Calculated properties

According to r2SCAN meta-GGA, Ca2AgIn5 [I4/mmm] has a resistivity times mean free path along worst axis of 14.2 ×10⁻¹⁶ Ω m².
At the r2SCAN meta-GGA level, AgNiTe [P4/nmm] shows a resistivity times mean free path along worst axis of 18.5 ×10⁻¹⁶ Ω m².
According to r2SCAN meta-GGA, orthorhombic Sc6PdGa5 [Cmmm, No. 65] has a resistivity times mean free path along worst axis of 34.3 ×10⁻¹⁶ Ω m².
At the r2SCAN meta-GGA level, monoclinic PtAuGa2 [C2/m, No. 12] shows a resistivity times mean free path along worst axis of 19.3 ×10⁻¹⁶ Ω m².
According to r2SCAN meta-GGA, orthorhombic Y2NiTe [Cmcm, No. 63] has a resistivity times mean free path along worst axis of 132 ×10⁻¹⁶ Ω m².
At the r2SCAN meta-GGA level, Ti2Pd6Pt [C2/m] shows a resistivity times mean free path along worst axis of 18.8 ×10⁻¹⁶ Ω m².
At the r2SCAN meta-GGA level, tetragonal Hf5Rh3 [P4/mmm, No. 123] shows a resistivity times mean free path along worst axis of 24.5 ×10⁻¹⁶ Ω m².
At the r2SCAN meta-GGA level, tetragonal LaSnGe2 [P4/mmm, No. 123] shows a resistivity times mean free path along worst axis of 11.3 ×10⁻¹⁶ Ω m².